First-principles data

Q: What does PBEsol give for L12 Pd3Fe (Pm-3m)?
A: The cell parameter a is 3.832 Å, the density is 11.07 g/cm^3, the nearest-neighbor distance averaged over all atoms is 2.710 Å and the shortest nearest-neighbor distance is 2.710 Å.
In experiments on it, a = 3.851 Å (cP4, L1_2 type).

Task: estimate the PBE result for Al2As3Ga4P3 (Cm, #8).
Answer: cell parameter a 14.75 Å, length of lattice vector b 3.968 Å, c-axis lattice parameter 9.472 Å, density 4.052 g/cm^3, nearest-neighbor distance averaged over all atoms 2.410 Å and β (conventional cell) 105.8 deg

Task: estimate the r2SCAN result for nitrogen replacing oxygen (next to 2 Ta) in O6Pb2TaZr (P4/mmm, #123) (doped with 8.33% nitrogen).
Answer: cell parameter a 5.774 Å, c-axis lattice parameter 4.205 Å, mean distance between the dopant and its 2 nearest neighbours 1.921 Å and ΔV/V (per-atom volumes) 0.718 %

Task: estimate the PBE result for HfLi2MoO6 (R3, #146).
Answer: cell parameter a 5.204 Å and c-axis lattice parameter 13.93 Å

Task: estimate the PBE result for Sr (Fm-3m, #225).
Answer: cell parameter a 6.026 Å, density 2.659 g/cm^3, nearest-neighbor distance averaged over all atoms 4.261 Å and mean bond length at the Sr site for 12-fold coordination 4.261 Å
Experiment gives it a = 6.08 Å (fcc) and a density of 2540 kg/m³ (293 K).

Task: estimate the PBEsol result for ordered Ga0.8Al0.2Bi (Imm2, #44).
Answer: cell parameter a 4.489 Å, length of lattice vector b 22.40 Å, c-axis lattice parameter 6.327 Å, density 7.053 g/cm^3, nearest-neighbor distance averaged over all atoms 2.741 Å and shortest nearest-neighbor distance 2.740 Å

Task: estimate the r2SCAN result for gallium replacing silicon in AlNaSi (P4/nmm, #129) (1/8 substitution).
Answer: cell parameter a 4.082 Å, c-axis lattice parameter 7.419 Å, mean distance between the dopant and its 4 nearest neighbours 2.623 Å and ΔV/V (per-atom volumes) 0.378 %

Q: What does PBEsol give for gallium replacing tin (site 2 of 2) in ordered Zn0.5Cd0.5SnO3 (R3, #146) (1/8 substitution)?
A: The cell parameter a is 5.382 Å, the c-axis lattice parameter is 14.32 Å, the mean distance between the dopant and its 6 nearest neighbours is 2.031 Å and the ΔV/V (per-atom volumes) is -1.484 %.